Crystal & Symmetry & Functional & Result \\
\hline
PdNi$_3$Ca$_2$P$_4$ & P$\bar{4}$m2 & r2SCAN & volume per atom 15 Å^3/atom \\
1T-HfS2 & P-3m1 & r2SCAN+rVV10 & electron density-of-states effective mass 2.2 mₑ; CB effective density of states at room temperature 8e+19 per cm³; ΔE to next CB 2.72 eV; hole effective mass m$_p$* 0.79 mₑ; m*$_{DOS}$,h 2.9 mₑ; 300 K effective density of valence-band states N$_V$ 1.2e+20 per cm³ \\
Bi$_2$CuNi & P$\bar{3}$m1 & r2SCAN & number of electrons in occupied 3d states per Ni atom 9.0; nickel 3d band centre (filled states only, Fermi level at zero) -1.80 eV; number of electrons in occupied 3d states per Cu atom 9.8; copper 3d band centre (filled states only, Fermi level at zero) -3.11 eV; number of electrons in occupied 6s states per Bi atom 1.9; bismuth 6s band centre (filled states only, Fermi level at zero) -11.10 eV \\
Ga$_3$Sr$_3$N$_5$ & P$\bar{1}$ & r2SCAN & electron effective mass in a direction tilted 36 degrees from the c axis 0.21 mₑ; effective electron mass at 35° to the a* axis 0.24 mₑ; electron effective mass at 22° from the b axis 0.27 mₑ \\
MoTiTe$_3$F & P3m1 & HSE06 & magnitude of the largest Ti magnetic moment within atomic spheres 0.81 μB; magnitude of the largest Te magnetic moment within atomic spheres 0.16 μB \\
Sr2PdCu3Sn4 & P-4m2 & r2SCAN & number of electrons in occupied 5p states per Sn atom 3.2; tin 5p band centre (filled states only, Fermi level at zero) -2.67 eV \\
Sc4PtAg2In & R-3m & r2SCAN & calculated band gap 0.0 eV \\
Mo$_5$W$_2$ & C2/m & r2SCAN & Im ε$_{inter}$ at ħω = 0.5 eV 24; Im ε$_{inter}$ at ħω = 0.75 eV 22; Im ε$_{inter}$ at ħω = 1 eV 21; Im ε$_{inter}$ at ħω = 1.25 eV 19; Im ε$_{inter}$ at ħω = 1.5 eV 20; Im ε$_{inter}$ at ħω = 2 eV 30 \\